Li7 Na1 O4 [Cm, No. 8], +1% biaxial strain in the (010) plane, other dimensions held; PBE (remark: doubtful); hole mass (harmonic mean over directions) 2.422 m_e
Li2 Nb1 O7 Sr1 Ta1 [Cmcm, No. 63]; PBEsol (remark: doubtful); hole mass (harmonic mean over directions) 1.537 m_e
F4 Mg1 Sr1 [P4/mmm, No. 123]; PBE; hole mass (harmonic mean over directions) 2.156 m_e
S2 Se1 Zn3 [I4̄m2, No. 119], -1.5% biaxial strain in the (001) plane; GLLB-SC; hole mass (harmonic mean over directions) 0.370 m_e